According to anisotropic Eliashberg theory in PBEsol, Th₂Cu in No. 140 has a critical temperature within the anisotropic Migdal–Eliashberg formalism of 3.2 K. Measurements on it find a superconducting temperature of 3.49 K.
According to DFT-r2SCAN, monoclinic AgO has a calculated minimum direct energy gap of 0.44 eV.
At the r2SCAN+rVV10 level, NaSrSb in No. 62 shows an electron effective mass m* of 0.57 m₀.
According to DFT-PBEsol, NbSiAs in No. 129 has a net magnetization of 0.00 μB/atom.
At the DFT-r2SCAN level, cadmium dolomite (Mg₀.₅Cd₀.₅CO₃) shows a ρ_calc of 4.14 g/cm3, an energy above the convex hull of competing phases of -6 meV atom⁻¹ and a cohesive energy E_c of 5.37 eV per atom.
At the DFT-r2SCAN level, Cu₆AlSn in No. 25 shows a net magnetization of 0.00 μB/atom.
At the DFT-r2SCAN level, MoPd₄ in No. 87 shows a current spin polarization P (majority minus minority) of 0.0 %, a minimum plasma frequency over all directions of 4.07 eV, an intraband plasma frequency maximised over crystal directions of 4.19 eV, a bulk resistivity times mean free path, ρ_0λ of 10.8 10⁻¹⁶ Ω m², a resistivity times electron mean free path along the axis where the product is smallest of 10.5 10⁻¹⁶ Ω m² and a (ρλ)_max (worst axis) of 11.0 10⁻¹⁶ Ω m².
According to DFT-r2SCAN, SrAcCu₂Sb₂ in No. 164 has a ρ_calc of 7.15 g/cm3, an energy above the convex hull of competing phases of 69 meV atom⁻¹, a cohesive energy E_c of 3.89 eV per atom and a DOS at the Fermi level of 0.36 per eV per atom.